Computed values

| Crystal | Symmetry | Case | Functional | Remark | Result |
|---|---|---|---|---|---|
| Pt4SSe7 | P3m1 | Br substituting for Se (site 1 of 7), 1 in 21 | r²SCAN+rVV10+SOC | - | density of states within about 0.4 eV of the Fermi energy 0.271 states/eV per atom |
| antiperovskite Ce3AlC | - | Zn replacing Al, 1 of 8 replaced | HISS | - | density of states within about 0.4 eV of the Fermi energy 0.489 states/eV per atom; spin polarisation near the Fermi level -2.39 %; maximum spin magnetic moment on a single atom 0.944 μB |
| Zr5Pb3P | P63/mcm | - | BEEF-vdW | - | density of states within about 0.4 eV of the Fermi energy 0.570 states/eV per atom |
| BaY2S3 | P-3m1 | - | DFT-PBEsol | - | density of states within about 0.4 eV of the Fermi energy 0.366 states/eV per atom |
| BaPd2Al | R-3m | Pb replacing Al, 1 of 8 replaced | DFT (LDA) | - | density of states within about 0.4 eV of the Fermi energy 0.486 states/eV per atom |
| La2ScPd4Si3 | C222 | Ga replacing Si (5-fold site), 1 of 9 replaced | DFT-PBEsol | - | density of states within about 0.4 eV of the Fermi energy 0.649 states/eV per atom |
| YFe2GeP | I4mm | neutral Ge-on-P antisite, 25-atom supercell | vdW-DF-cx | doubtful: the average over energy may be far from the value at the Fermi level itself, and can even change the other way | density of states within about 0.4 eV of the Fermi energy 0.726 states/eV per atom |
| Co2NiGa3 | P4/mmm | Fe replacing Co, 1 of 8 replaced | DFT-HSE06 | - | density of states within about 0.4 eV of the Fermi energy 0.271 states/eV per atom |